compound & symmetry & system & functional & remark & result \\
\hline
an O vacancy in amorphous InGaZnO4 of low density (5.24 g/cm³) & - & 168-atom sample no. 2 & HSE06 & a learned potential made the glass; not checked against measurements; the RPA puts such levels lower in energy & (+2/0) charge transition level below the conduction band minimum, between the most stable site of each charge state 0.10 eV \\
aqueous oxidation of the Si-Si bond of SiH2(OH)-Si(GeH3)3 (a cluster model of SiGe) by HO2⁻ & - & 1 M etchant, +3 explicit H2O, multi-step oxidation & B3LYP-D4/C-PCM & this method missed its lab check & ΔG(lower → upper point) at T = 25 °C using the barrier-determining pair from ωB97M-V 43.3 kJ mol⁻¹ \\
In-Ga-O in the amorphous phase (In:Ga at. ratio 3:1) & - & Ga atom (bonded to 4 O at 1.84 to 1.93 Å), pristine, quenched model 3 & HSE06 on r2SCAN geometries & such values missed their lab check; a learned potential made the glass & ⁷¹Ga NMR quadrupolar coupling parameter C_Q -22.1 MHz \\
Sn_Ga-H complex near the a-Al₂O₃/a-InGa₃Zn₂O₈ interface & - & 2.2 Å into the a-InGa₃Zn₂O₈ from interface 1 & r2SCAN & one site in one model; not checked against measurements & Eb(H) at EF = EV of a-InGa₃Zn₂O₈ (vs. free H atom, Eb > 0 means bound) 4.44 eV; energy gain on capture of a free H atom (positive if bound), Fermi level at the centre of the a-InGa₃Zn₂O₈ gap 3.58 eV; binding energy of H relative to a free H atom (positive if bound), Fermi level at the CBM of amorphous InGa₃Zn₂O₈ 2.73 eV \\
amorphous multicomponent oxide with In, Ga and Zn cations in a mole ratio of 2:1:1 & - & O atom (bonded to 2 In, 1 Ga and 1 Zn at 1.84 to 2.47 Å), pristine, quenched model 1 & HSE06 on r2SCAN geometries & such values missed their lab check; a learned potential made the glass & C_Q(¹⁷O) 4.05 MHz \\
SiH₃Cl on a free-standing MoS₂ monolayer & - & intact molecule, surface coverage 0.72 nm^-2 & HSE06-D3//r2SCAN+rVV10 & not checked against measurements & ΔE_ads (negative means binding) -0.43 eV \\
an extra Rh atom in hydrogenated amorphous silicon carbide (SiC:H) with 42% H & - & mean over cells' lowest sites & r2SCAN & not checked against measurements; the glass is a bond-switching model; charge or spin leaves the guest in some cells; a charge between them is left out, as it didn't stay on the guest; inside a band & (+1/+3) level relative to the valence band maximum -0.59 eV \\
amorphous multicomponent oxide with In, Ga and Zn cations in a mole ratio of 4:2:3 & - & Zn atom (bonded to 5 O; 3.67 Å from the defect) at an O vacancy holding one H (charge +1; as H on metal; the missing O was bonded to 1 In, 1 Ga and 2 Zn; nearest metals Zn at 1.9 Å, Zn at 2.0 Å, Ga at 2.9 Å, Ga at 3.0 Å and In at 3.7 Å) & r2SCAN & such values missed their lab check; a learned potential made the glass; includes a lasting rearrangement of the glass & ⁶⁷Zn NMR quadrupolar coupling parameter C_Q -6.2 MHz; quadrupole asymmetry parameter η 0.15 \\
initially bare Ir(111), after adsorbing 7.9 N per nm² & - & 0.76 nm² cell & r2SCAN+rVV10 & this method missed its lab check on level shifts & work function 6.25 eV; modification-induced work function change, ΔΦ 0.60 eV \\
bare silicon (001) surface with a 2×1 reconstruction & - & band of the antisymmetric Si-C stretch of C bonded to four Si (mixed with the motion of the slab's own bonds; twist of SiH2 bonded to C and Si; one mode per cell) at the reacting site after the step Si2H6(g) → Si2H5* + H* (at the two atoms of one dimer (bare Si and bare C)), in-plane cell area of 2.4 nm² & PBEsol & the product may have lower forms; less sure, as it couples to atoms that were held & harmonic wavenumber 610 1/cm \\
pristine TiN(100) & - & MoO2Cl2 adsorbed on a full inhibitor layer of diethyl sulfide (bound by Et2S → C2H5S* + C2H5*; 2.2 per nm²), A = 1.78 nm² per cell & r2SCAN+rVV10 & - & minimum O(molecule)–Ti(surface) distance 1.84 Å; nearest-neighbour distance from the molecule's Mo to inhibitor S 2.49 Å; h(Mo) of the precursor above the uppermost heavy atom of the unperturbed layer -1.2 Å; q_Bader of the adsorbed molecule -0.97 e \\
a 3-atom Au cluster on Ru(0001) & - & lowest heaped or upright form & r2SCAN+rVV10 & - & shortest Au-Au internuclear distance in the cluster 2.62 Å; nearest-neighbor distance to a surface Ru atom 2.65 Å; cluster charge by Bader (QTAIM) partitioning -0.54 e; Σm_Hirshfeld over the cluster atoms (spin only) 0.0 μ_B; E_adh, frozen free-cluster reference (positive = bound) 6.46 eV \\
(111)-oriented polar orthorhombic Hf₀.₅Zr₀.₅O₂ (space group Pca2_1) between short-circuited (0001)-oriented ruthenium electrodes & - & hcp ruthenium strained onto a cation-ordered film of 6 cation planes, sharp-interface monodomain model, P relative to the cubic CaF₂-type structure, 1/2 hydrogen atom inserted per terminal cation at the upper interface, polarized from top to bottom & PBEsol on r2SCAN+rVV10 geometries & not checked against measurements & out-of-plane electric field E_film (negative if opposed to the polarization P) 0.9 MV/cm \\
Rh & Fm-3m & in uniaxial strain normal to (111), lateral lattice held & r2SCAN & run without spin, though a magnetic state lies lower at the highest stress; past the first instability in r2SCAN & lowest normal-mode frequency of a small supercell at tensile strain ε = 12% (centre-of-mass translations omitted, negative for an unstable mode) -1.64 THz; lowest normal-mode frequency of a small supercell at tensile strain ε = 15% (centre-of-mass translations omitted, negative for an unstable mode) -2.41 THz \\
a free-standing (010) film of 6 cation layers cut from monoclinic (P21/c) Hf0.5Zr0.5O2 & - & Hf and Zr in alternate planes, with 2 HF taken up on each face per 27 Å² cell & r2SCAN+rVV10 & not checked against measurements; sensitive to the arrangement of H & vacuum-level difference ΔE_vac between the two sides (absolute value) 0.01 eV; ionisation energy change ΔIE from the bare film (bulk band-edge reference, two-face average) -0.58 eV \\
hydrogen interstitial defect in a-In-Ga-O, In/Ga = 1/2 & - & mean over 5 sites with 2 Ga around the site, Fermi level at the conduction band minimum, against ½H2 & HSE06 & a learned potential made the glass; not checked against measurements & E_form at charge -1 (only hydride sites included at charge -1) 1.15 eV \\